Simulation summary

r2SCAN meta-GGA gives monoclinic Al$_{2}$GaTi$_{3}$ (C2/m, monoclinic) an energy of formation of -0.48 eV per atom. rev-vdW-DF2 predicts that Cl substituting for Te (site 4 of 4) in Sb4AsTe7 (P-3m1) (14.3% Cl) has a density of states within about 0.4 eV of the Fermi level of 0.365 states/eV per atom. DFT-LDA predicts that a S dopant on an O site (3-fold site) in orthorhombic GeO$_{8}$Zr$_{3}$ (Fmm2, orthorhombic) (1 of 16 replaced) (remark: doubtful: it includes the strain energy of another functional's geometry) has a substitution energy of 5.26 eV. DFT-LDA gives a (010) slab of monoclinic NiRh$_{4}$Zn (C2/m, monoclinic) (film thickness 11.8 Å) a theoretical band gap of 0.00 eV. HSE06+SOC gives trigonal Br$_{6}$KNaTe (P312, trigonal) a theoretical widest gap near the Fermi level of 2.914 eV and a theoretical gap between filled and empty levels of 2.914 eV. r2SCAN meta-GGA predicts that a (100) slab of tetragonal Cu$_{3}$Ni (I4/mmm, tetragonal) (film thickness 7.1 Å) (remark: doubtful) has a density of states within about 0.2 eV of the Fermi level of 0.440 states/eV per atom. DFT (PBEsol) gives a neutral Mo-on-Nb antisite in NbW6Mo (P4/mmm) (32-atom cell) a density of states within about 0.4 eV of the Fermi level of 0.452 states/eV per atom. rev-vdW-DF2 predicts that rhombohedral Se$_{6}$VZr$_{2}$ (R$\bar{3}$, rhombohedral) has a volume of 23.2 Å³ per atom. PET-OMat-S (machine-learned potential) gives a Se dopant on an As site in tetragonal AsIn$_{4}$P$_{2}$Sb (I$\bar{4}$, tetragonal) (1 of 5 replaced) a substitution energy of -0.55 eV. DFT (PBEsol) gives SrGaP (Pnma) a lowest optical phonon at the zone centre (negative if imaginary) of 66.30 cm⁻¹. rev-vdW-DF2 predicts that As substituting for S (site 3 of 3) in TiPtS3Te (P3m1) (8.33% As) has a density of states within about 0.4 eV of the Fermi level of 0.502 states/eV per atom. HSE06 hybrid DFT predicts that a (10$\bar{1}$0) slab of rhombohedral AlAu$_{4}$MgZn$_{2}$ (R$\bar{3}$m, rhombohedral) (film thickness 5.2 Å) (remark: doubtful) has a density of states within about 0.2 eV of the Fermi level of 0.250 states/eV per atom. r2SCAN meta-GGA predicts that a neutral Ge vacancy in Zr2RuGe2 (P4/mbm) (30-atom cell) has a mean outward shift of the defect site's first shell of neighbours of -0.097 Å and a largest shift of a host atom of 0.364 Å. DFT (PBEsol) predicts that a (110) slab of cubic MnTiW$_{2}$ (F$\bar{4}$3m, cubic) (film thickness 6.5 Å) has a density of states within about 0.2 eV of the Fermi level of 1.174 states/eV per atom, a spin polarisation near the Fermi level of -0.37 % and a largest spin moment on one atom of 2.166 μB. WC predicts that the (010) surface of Cs2TlAs (P21/m) (7.5 Å film) has a theoretical smallest direct gap of 0.670 eV. SOGGA11 predicts that Cd substituting for Cu in Rb2Cu2TiS4 (P42/mcm) (1 in 8) (remark: doubtful: it includes the strain energy of another functional's geometry) has a substitution energy of 0.98 eV. DFT (PBEsol) predicts that monoclinic BiMoN$_{3}$ (C2/c, monoclinic) has a hole mass (harmonic mean over directions) of 0.616 m_e and a median energy of the optical transitions of 3.455 eV. HSE06 hybrid DFT predicts that a (11$\bar{2}$0) slab of trigonal AlAuNiZr (P$\bar{3}$m1, trigonal) (film thickness 10.6 Å) (remark: doubtful: it includes the strain energy of another functional's geometry) has a surface energy of 1.82 J/m². DFT (PBEsol) gives the (100) surface of Rb2NaZrOF5 (I4mm) (6.1 Å film) a theoretical band gap of 4.46 eV. r2SCAN meta-GGA predicts that a neutral vacant Ba site in tetragonal Ba$_{2}$Ga$_{7}$Sn (P$\bar{4}$m2, tetragonal) (supercell size: 30 atoms) has a mean outward shift of the defect site's first shell of neighbours of -0.049 Å and a largest shift of a host atom of 0.112 Å. r2SCAN+rVV10 predicts that a neutral vacant Cl site in a sheet of CuC$_{4}$N$_{2}$H$_{4}$Cl$_{2}$ (supercell size: 26 atoms) (remark: doubtful) has an ionization potential of 3.90 eV. DFT (PBEsol) gives orthorhombic F$_{8}$Ni$_{2}$SrZn (Cmmm, orthorhombic) a volume of 12.9 Å³ per atom. DFT-LDA predicts that a (11$\bar{2}$0) slab of rhombohedral Ge$_{5}$SSe$_{3}$Te (R3m, rhombohedral) (film thickness 7.9 Å) has a theoretical band gap of 0.83 eV. HISS+SOC gives a (001) slab of monoclinic Au$_{2}$CsF$_{7}$ (C2/c, monoclinic) (film thickness 9.4 Å) an electron affinity of 4.74 eV.